{"formula": "a-SiO2 (4.1 OH/nm²)", "case": "band of the N-C stretch of CH2 bonded to C and N (mixed with the N-C stretch of CH3 bonded to N; one mode per cell) at the reacting site before the step O-H* + (O)2Hf(NEtMe)2* → (O)3Hf(NEtMe)* + HNEtMe (earlier: Hf(NEtMe)4 binds at O-H and loses NEtMe as HNEtMe, then the grafted group loses NEtMe as HNEtMe to another O-H), computational cell 1.5 nm² in area", "xc": "rev-vdW-DF2", "remark": "one small patch, and a learned potential made the glass", "mean length of the stretching bonds [Å]": 1.470}
{"formula": "gas-phase formation of WH3F3 and HF from WH2F4 and H2 by protonolysis", "xc": "ωB97M-V on a saddle from the learned potential OrbMol-v2", "remark": "not checked against measurements; DFT didn't confirm this saddle", "transition-state electronic energy relative to the separated reactants (singlet path) [kJ/mol]": 91.4}